DFT results

## an N vacancy near the interface of SiO2 on Si3N4, 0.3 Å into the amorphous Si3N4 from interface 2, at a site bonded to 3 Si
TASK results
remark: one site in one model; the same calculation in HSE06 missed its lab check
thermodynamic transition level ε(+1/-1) relative to the valence band maximum of amorphous Si₃N₄: 2.27 eV